First-principles data

| crystal | space group | case | functional | remark | result |
|---|---|---|---|---|---|
| NiSr2PoO6 | C2/m, #12 | neutral Sr vacancy defect (VSr), 30-atom supercell | DFT-HSE06 | - | calculated HOMO-LUMO gap 0.000 eV |
| Fe2CaC2 | Fddd, #70 | - | DFT-r2SCAN | - | mean density of states in a window of roughly ±0.4 eV centred on EF 0.325 states/eV per atom |
| Zr6N6TeS2 | P-31m | - | DFT-PBEsol | - | S-wave velocity of the polycrystalline material 3.636 km s⁻¹; Debye temperature from elastic wave velocities 489.2 K |
| CrCu2Se4 | P-42m, #111 | 2D sheet, 1L | rev-vdW-DF2 | - | conduction band minimum below the vacuum level 4.9 eV |
| ZrBaO3 | I4/mcm, #140 | Ti-for-Ba substitution (TiBa), 1/6 substitution | AM05 | doubtful: it includes the strain energy of another functional's geometry | substitution energy 4.1 eV |
| In5NAsP2Sb | Pm, #6 | - | optB88-vdW | - | calculated VBM–CBM gap 0.0 eV |
| KGeVCl6 | P312, #149 | (11-20) surface, 6.5 Å thick | DFT-r2SCAN | - | calculated VBM–CBM gap 1.4 eV |
| AuAlS2 | C2/m | - | DFT-HSE06 | - | unit-cell parameter a 6.147 Å; lattice constant b 3.549 Å; c-axis lattice parameter 7.421 Å; D_calc 6.149 g/cm^3; average nearest-neighbour interatomic distance 2.329 Å; average distance from S to its 4 nearest neighbors 2.381 Å |
| V2MgO6 | C2/m, #12 | Se-for-vanadium substitution (Se_V), 1/6 substitution | DFT-r2SCAN | - | net magnetic moment of the simulation cell (spin only) 1 μ_B; largest atomic spin magnetic moment 0.145 μ_B |
| AgNCO | P21/m, #11 | As-for-O substitution (AsO), 1/8 substitution | N12 | doubtful: it includes the strain energy of another functional's geometry | substitution energy 1.7 eV |
| IrRh5Pt4 | P4/mmm | Au substituting for Rh (site 1 of 3), 10% Au | DFT-r2SCAN | - | unit-cell parameter a 2.734 Å; c-axis lattice parameter 19.56 Å; ⟨d⟩ from the doped site to its 12 NNs 2.794 Å; volume change per atom 1.300 % |
| Sn6GeSi3 | R3m | neutral Sn vacancy (site 1 of 6), 30-atom cell | mBEEF | doubtful: a label or description may not fit the structure that was computed | mean density of states in a window of roughly ±0.4 eV centred on EF 0.262 states/eV per atom |
| CaCsI3 | R-3c, #167 | (10-10) surface, 5.0 Å thick | DFT-PBEsol | - | conduction band minimum below the vacuum level 2.3 eV |
| RhIr2 | P4/mmm, #123 | (101) surface, 10.5 Å thick | DFT-HSE06 | - | work function 4.8 eV |
| LiSbF6 | R-3 | - | DFT (LDA) | - | calculated VBM–CBM gap 4.9 eV |
| Sn2FeY6 | P-62m, #189 | - | DFT-PBEsol | - | lowest optical phonon frequency at Γ (imaginary shown as negative) 82.79 1/cm |